Computed values

PBE predicts that cubic perovskite SRO (at a pressure of 5 GPa) has a net spin moment of 0.31 Bohr magnetons per atom. Measurements on SrRuO3 (perovskite) at ambient pressure find a saturation moment per atom of 0.32 μB (approximate, ground state). r2SCAN gives sodium ferrite (R3̄m, no. 166) (under uniaxial strain of +0.8% in the [0001] direction) a net spin moment of 1.25 Bohr magnetons per atom. optB88-vdW gives Fe2PtNi (P2/m) a net spin moment of 1.58 Bohr magnetons per atom. r2SCAN predicts that Sr₄LaMn₅O₁₃ (Pm, no. 6) has a net spin moment of 0.87 Bohr magnetons per atom. PBEsol predicts that CuCrTe₂ (P4̄m2, no. 115) (under uniaxial strain of +1% in the [100] direction) has a net spin moment of 0.75 Bohr magnetons per atom. PBEsol gives Ba₂ZrRuO₆ (Fm3̄m, no. 225) ((001) biaxial strain, ε = -2%) a net spin moment of 0.20 Bohr magnetons per atom. PBE predicts that an atomically thin sheet of chromium diselenide has a net spin moment of 0.71 Bohr magnetons per atom. LDA gives TiNbCrN₃ (P3m1, no. 156) a net spin moment of 0.34 Bohr magnetons per atom.